First-principles data

With DFT-r2SCAN, we obtain for Cu2CaSr2O4Cl2 [No. 139] an enthalpy of formation of -2.24 eV/atom.